Calculated properties

formula  symmetry  case  functional  remark  result
gas-phase ligand-exchange reaction CoCl₂ + Al(CH₃)₃ → Co(CH₃)Cl + Al(CH₃)₂Cl  -  -  ωB97X-D3(BJ)  -  reacting Co-Cl bond length in reactant 1 2.09 Å; Mayer bond order (MBO) of the reactive Co–Cl bond in the first reactant 1.13; atomic charge of Co in the first reactant from Hirshfeld population analysis 0.44 e; r(Al-C) for the reacting bond of reactant 2 1.96 Å; MBO(Al–C) for the reacting bond in the second reactant 1.05; Hirshfeld charge of the aluminum atom in the second reactant 0.59 e
AlCl3 adsorbed on bare α-Al2O3(0001)  -  coverage 0.73 per nm², intact  RPBE-D3//r²SCAN+rVV10  not checked against measurements  adsorption energy relative to ½ Al₂Cl₆ -4.51 eV
ordered Hf₀.₅Zr₀.₅O₂  No. 4  In_Hf, ordered structure, atoms exchanged with the bulk elements  r²SCAN with HSE06 band edges  not checked against measurements  defect formation energy E^f for a mid-gap Fermi level 6.14 eV; favoured charge state with the Fermi energy at the middle of the band gap -1 e
diamond cubic Si  -  Nᵢ, net magnetization 0 μB (q = +1), 1 μB (q = 0)  HISS  other motions may carry the capture; such barriers missed their lab check, and real ones can be far lower  Marcus barrier height for electron trapping at the defect with charge +1 0.64 eV; Marcus barrier for hole capture in charge state 0 0.47 eV
w-Al₀.₈₃Sc₀.₁₇N:Gd with Gd at 2.08% of cation sites  -  no applied stress, one SQS realization with cell contents Al₃₉Sc₈GdN₄₈  r2SCAN meta-GGA  -  vL along c at constant D 9.55 km s⁻¹
bare (100)-oriented copper surface  -  ordered monolayer of the phosphonic acid C12H27O3P (R-PO(OH)2 → RPO3H* + ½ H2, R = dodecyl), molecular coverage 5.26 nm⁻², 2 per periodic cell  r²SCAN+rVV10 on rev-vdW-DF2 geometries  not checked against measurements; a proton has passed between the heads, so the equation gives their average form  energy of reaction per attached molecule starting from the unfunctionalised substrate and the gas (negative if downhill) -2.97 eV
the reaction cyclo[C(CH(CH3)2)CHCHC(CH3)(O)CHCH]* → cymene* + O* on Ru(10-15)  -  cymene: p-cymene  harmonic transition-state theory on r²SCAN+rVV10//rev-vdW-DF2  the same calculation in rev-vdW-DF2 missed its lab check on barriers  200 °C forward rate constant, log10(k/s⁻¹) 10.3; 300 °C forward rate constant, log10(k/s⁻¹) 10.7; 400 °C forward rate constant, log10(k/s⁻¹) 11.0; log10 of the backward rate constant in site⁻¹ s⁻¹ at 300 °C and unit coverages -2.5
Mo  Im-3m  Cu on Mo's site at the 1/2⟨111⟩ screw dislocation, Burgers vector 1/2⟨111⟩, line along ⟨111⟩, one defect per 8.1 Å of line  DFT (PBEsol)  -  dNN(Cu) in the bulk 2.72 Å; Löwdin atomic charge on Cu (bulk) 0.59 e
lanthanum–aluminum co-doped tetragonal Hf₀.₅Zr₀.₅O₂ (P42/nmc), on 6.25% and 6.25% of cation sites respectively, with 3.12% of O sites vacant as compensation  -  no applied stress, one SQS realization with cell contents Hf₁₄Zr₁₄La₂Al₂O₆₂  r²SCAN+rVV10  the tetragonal cell is distorted, and is tetragonal only on average  crystal density 7.847 g/cm^3; effective polar phonon frequency 256 cm-1
hydroxylated monoclinic HfO2(-111), with 2.3 terminal OH and 2.3 bridging OH per nm²  -  C atom (bonded to 3 H and Si; one of 3 alike) of intact adsorbed SiMe3(OEt), coverage 0.76 per nm²  PBEsol ΔSCF on r²SCAN+rVV10 geometries  its lab check passed, but had no case like this  C 1s core-level binding energy (CLBE, from the surface's pre-adsorption vacuum level, aligned to one measured peak) 289.23 eV
Al₂O₃/GaN(0001) interface with a nearby oxygen vacancy  -  amorphous Al₂O₃ side of interface 1, 1.1 Å in, GaN Ga face (0001), bonded to 2 Al + 1 Ga  HSE06 hybrid DFT  one site in one model; a metastable level; includes a wider rearrangement of the stack; not converged with the cell's size; this method missed its lab check; includes rebonding  vertical trap level above EV of GaN, charge state +1 → 0 3.57 eV; E(q = 0, geometry of q = +1) − E(q = 0, relaxed geometry) 1.22 eV; vertical trap level above EV of GaN, charge state 0 → +1 0.18 eV; E(q = +1, geometry of q = 0) − E(q = +1, relaxed geometry) 2.17 eV; ΔQ (+1/0) 13.7 amu^½ Å
LiNbO3  R3c  LiNbO3-type structure, in shear on (0001) along [2-1-10], other stresses relaxed  r2SCAN meta-GGA  -  true stress in shear at 14.8% strain 7.16 GPa; true stress in shear at 15.8% strain 7.12 GPa; true stress in shear at 17.5% strain 6.81 GPa